Compound & Symmetry & System & Theory & Result \\
\hline
tetragonal Ca2CdNiO6 & P4/mmm & same cell size and shape as Ca2MnNiO6 & DFT (PBEsol) & avg. NN distance r_NN 1.944 angstrom; mean distance between the cadmium site and the 6 closest atoms 1.897 angstrom \\
Cs2PtI6 & Fm-3m & +2.4% biaxial strain in the (001) plane, other dimensions held & DFT (r2SCAN) & avg. NN distance r_NN 3.025 angstrom; shortest Cs nearest-neighbour distance 4.147 angstrom; maximum first-shell Cs–neighbour separation r_max 4.192 angstrom \\
orthorhombic Rb2S3 & Cmc2_1 & +1% (100) biaxial strain, out-of-plane dimension fixed & DFT (PBE) & avg. NN distance r_NN 2.596 angstrom; shortest Rb nearest-neighbour distance 3.289 angstrom; maximum first-shell Rb–neighbour separation r_max 3.878 angstrom \\
rhombohedral CdHg3Mg2O6 & R3 & +2% (0001) biaxial strain, out-of-plane dimension fixed & DFT (PBEsol) & avg. NN distance r_NN 2.095 angstrom; shortest Cd nearest-neighbour distance 2.169 angstrom; maximum first-shell Cd–neighbour separation r_max 2.260 angstrom \\
orthorhombic MnP2V & Pmn2_1 & uniaxial [100] strain of -3%, laterally clamped & DFT (PBEsol) & avg. NN distance r_NN 2.292 angstrom; shortest V nearest-neighbour distance 2.284 angstrom; maximum first-shell V–neighbour separation r_max 2.369 angstrom \\
monoclinic Al3As4In2Sb & Cm & same cell size and shape as Ga2Al3As4Sb & DFT (PBEsol) & avg. NN distance r_NN 2.467 angstrom; mean distance between the indium site and the 4 closest atoms 2.542 angstrom \\
hexagonal MoN3Nb2 & P-6m2 & uniaxial [1-100] strain of +3%, laterally clamped & DFT (r2SCAN) & avg. NN distance r_NN 2.190 angstrom; shortest Nb nearest-neighbour distance 2.211 angstrom; maximum first-shell Nb–neighbour separation r_max 2.249 angstrom \\
trigonal HfN3Nb2 & P-3m1 & same cell size and shape as TiNb2N3 & DFT (PBEsol) & avg. NN distance r_NN 2.161 angstrom; mean distance between the hafnium site and the 6 closest atoms 2.164 angstrom \\
O4Sn3Zn & - & 2D sheet & DFT (PBE) & avg. NN distance r_NN 2.114 angstrom; vertical distance between the top and bottom atoms 2.402 angstrom; lattice constant a 4.055 angstrom; unit-cell edge length b 7.438 angstrom; mean distance between the zinc site and the 4 closest atoms 2.025 angstrom \\
trigonal GaN6Sc2Y3 & P3m1 & same cell size and shape as Y3Sc2InN6 & DFT (PBE) & avg. NN distance r_NN 2.354 angstrom; mean distance between the gallium site and the 6 closest atoms 2.289 angstrom \\
Cs2Cd2Cl3Br3 & P-6m2 & +3% biaxial strain in the (10-10) plane, other dimensions held & DFT (PBE) & avg. NN distance r_NN 2.963 angstrom; shortest Cl nearest-neighbour distance 2.678 angstrom; maximum first-shell Cl–neighbour separation r_max 2.688 angstrom \\
tetragonal O4SiTi & P-42_1m & same cell size and shape as GeSiO4 & DFT (PBE) & avg. NN distance r_NN 1.792 angstrom; mean distance between the titanium site and the 6 closest atoms 1.929 angstrom \\
rhombohedral ordered Ge0.25Si0.75 & R3m & +3% (0001) biaxial strain, out-of-plane dimension fixed & DFT (PBE) & avg. NN distance r_NN 2.419 angstrom; shortest Ge nearest-neighbour distance 2.456 angstrom; maximum first-shell Ge–neighbour separation r_max 2.467 angstrom \\
trigonal B2C2HgIn & P-3m1 & same cell size and shape as LiHgB2C2 & rVV10 & avg. NN distance r_NN 1.995 angstrom; mean distance between the indium site and the 12 closest atoms 2.806 angstrom \\
Se2Ti & - & 2D sheet & DFT (PBEsol) & avg. NN distance r_NN 2.555 angstrom; vertical distance between the top and bottom atoms 3.233 angstrom; lattice constant a 3.428 angstrom; mean distance between the selenium site and the 3 closest atoms 2.555 angstrom \\
tetragonal Co2NiSi6 & I4/mmm & uniaxial [110] strain of +2%, laterally clamped & DFT (PBE) & avg. NN distance r_NN 2.329 angstrom; shortest Si nearest-neighbour distance 2.316 angstrom; maximum first-shell Si–neighbour separation r_max 2.361 angstrom \\
monoclinic ordered PtGe0.25Si0.75 & Cm & +2.25% [100]/[001] shear strain & DFT (PBEsol) & avg. NN distance r_NN 2.433 angstrom; shortest Ge nearest-neighbour distance 2.442 angstrom; maximum first-shell Ge–neighbour separation r_max 2.916 angstrom \\
monoclinic Co2Fe3Ni & P2/m & +2% (100) biaxial strain, out-of-plane dimension fixed & DFT (PBE) & avg. NN distance r_NN 2.471 angstrom; shortest Co nearest-neighbour distance 2.454 angstrom; maximum first-shell Co–neighbour separation r_max 2.981 angstrom \\
monoclinic Ge2Se3Sn & Cm & +4.5% [001]/[010] shear strain & DFT (PBEsol) & avg. NN distance r_NN 2.671 angstrom; shortest Ge nearest-neighbour distance 2.623 angstrom; maximum first-shell Ge–neighbour separation r_max 3.159 angstrom \\
Ga4SSeTe2 & - & 2D sheet, -1.2% in-plane biaxial strain & DFT-LDA & avg. NN distance r_NN 2.433 angstrom; vertical distance between the top and bottom atoms 5.170 angstrom; shortest Te nearest-neighbour distance 2.592 angstrom; maximum first-shell Te–neighbour separation r_max 2.621 angstrom \\
trigonal S7SeVW3 & P3m1 & +2% (0001) biaxial strain, out-of-plane dimension fixed & PBE+D3(BJ) & avg. NN distance r_NN 2.417 angstrom; shortest Se nearest-neighbour distance 2.537 angstrom; maximum first-shell Se–neighbour separation r_max 2.537 angstrom \\
GeSnS2Se2 & - & sheet & DFT (PBE) & avg. NN distance r_NN 2.527 angstrom; vertical distance between the top and bottom atoms 3.123 angstrom; lattice constant a 3.666 angstrom; unit-cell edge length b 6.341 angstrom; mean distance between the germanium site and the 6 closest atoms 2.549 angstrom \\
SrAgBi & P63/mmc & +3.38% shear strain between [11-20] and [0001] & DFT (PBE) & avg. NN distance r_NN 3.087 angstrom; shortest Ag nearest-neighbour distance 2.856 angstrom; maximum first-shell Ag–neighbour separation r_max 2.857 angstrom \\
CaFe4Sb12 skutterudite & - & same cell size and shape as SrFe4Sb12 & DFT (PBE) & avg. NN distance r_NN 2.614 angstrom; mean distance between the calcium site and the 12 closest atoms 3.422 angstrom \\
ScTi3N4 & Pm-3m & +2% biaxial strain in the (001) plane, other dimensions held & DFT (PBE) & avg. NN distance r_NN 2.154 angstrom; shortest N nearest-neighbour distance 2.154 angstrom; maximum first-shell N–neighbour separation r_max 2.197 angstrom \\
pyrochlore Gd2Mo2O7 & - & uniaxial [001] strain of +1%, laterally clamped & DFT (PBEsol) & avg. NN distance r_NN 2.082 angstrom; shortest Mo nearest-neighbour distance 2.023 angstrom; maximum first-shell Mo–neighbour separation r_max 2.025 angstrom \\
orthorhombic CoNi3Si8 & Cmmm & uniaxial [010] strain of +4.5%, laterally clamped & DFT (PBEsol) & avg. NN distance r_NN 2.334 angstrom; shortest Co nearest-neighbour distance 2.321 angstrom; maximum first-shell Co–neighbour separation r_max 2.331 angstrom \\
MgO & - & 2D sheet & DFT (PBEsol) & avg. NN distance r_NN 2.033 angstrom; vertical distance between the top and bottom atoms 2.210 angstrom; lattice constant a 2.874 angstrom; mean distance between the magnesium site and the 3 closest atoms 2.033 angstrom \\
orthorhombic CoMnPdPt & Pmm2 & uniaxial [100] strain of -1.5%, laterally clamped & DFT (PBE) & avg. NN distance r_NN 2.660 angstrom; shortest Mn nearest-neighbour distance 2.681 angstrom; maximum first-shell Mn–neighbour separation r_max 2.784 angstrom \\
rhombohedral Ge2SbTa & R3m & +3% (0001) biaxial strain, out-of-plane dimension fixed & DFT (r2SCAN) & avg. NN distance r_NN 2.679 angstrom; shortest Ge nearest-neighbour distance 2.598 angstrom; maximum first-shell Ge–neighbour separation r_max 2.691 angstrom \\
monoclinic CoRhRu2 & P2/m & +1.12% [100]/[010] shear strain & DFT-LDA & avg. NN distance r_NN 2.578 angstrom; shortest Rh nearest-neighbour distance 2.578 angstrom; maximum first-shell Rh–neighbour separation r_max 2.607 angstrom \\
cubic Fe3Nb & Fm-3m & same cell size and shape as NbW3 & DFT (PBEsol) & avg. NN distance r_NN 2.752 angstrom; mean distance between the iron site and the 8 closest atoms 2.752 angstrom \\